Computed values

[G₀W₀@HSE06] monoclinic Mg2VO3 (C2/m), start: HSE06: band gap by G0W0 from HSE06 = 4.17 eV, least direct gap within one spin by G0W0 from HSE06 = 4.20 eV, splitting of the conduction edge between the spins by G0W0 from HSE06 = 0.00 eV, splitting of the valence edge between the spins by G0W0 from HSE06 = 0.00 eV